orthorhombic GaAl3P3N in Amm2, no. 38 | DFT-HSE06 | volume 17.8 Å³ per atom
tetragonal TaGeSi in I4mm, no. 107 | DFT-HSE06 | calculated band gap 0.00 eV [experiment: TaGeSi (phase not stated): band gap 0 eV (metallic, no gap)]
tetragonal CaTl2SnSe4 in I-42m, no. 121 | DFT-r2SCAN | volume 29.5 Å³ per atom
RbCo2P2 in I4/mmm | DFT-PBEsol | lowest optical phonon at the zone centre (negative if imaginary) 87.61 cm⁻¹
monoclinic Mg2Zn2S3Se in Pm, no. 6 | DFT-r2SCAN | calculated smallest direct gap 2.868 eV
HfPtSe3Te in P3m1, +0.75% biaxial strain in the (0001) plane | r2SCAN+D3(BJ) | volume 25.2 Å³ per atom
orthorhombic Ag2Cu2Al5In3 in Fmm2, no. 42 | PET-OMat-S (machine-learned potential) | shear modulus (Hill average) 22.85 GPa | Young's modulus (Hill average) 61.37 GPa | highest zone-centre vibration of the computed cell 266.1 cm⁻¹ | energy of mixing from AgCuIn4 and AgCuAl4 in the P4/mmm structure 60.02 meV/atom | Poisson's ratio (Hill average) 0.343 | longitudinal speed of sound in a polycrystal 4.057 km/s
alpha-GeTe in R3m | AFQMC | cohesive energy 3.163 eV/atom [experiment: cohesive energy 589 kJ/mol (heats of formation)]
rhombohedral NaLuTe2 in R-3m, no. 166 | DFT-PBEsol | formation energy -1.24 eV per atom
orthorhombic ZrNb2WP4 in Pmm2, no. 25 | optB86b-vdW | volume 16.1 Å³ per atom
orthorhombic Sr2AgZn in Amm2, no. 38 | MACE-MPA-0 (machine-learned potential) | formation energy -0.27 eV per atom
rhombohedral Mg2Pb3 in R-3m, no. 166, +2.4% shear strain between [0001] and [11-20] | EAM (force field) (remark: doubtful: it relaxed to a cell whose proportions differ from the given one's by over 8%) | lowest optical phonon at the zone centre (negative if imaginary) 22.22 cm⁻¹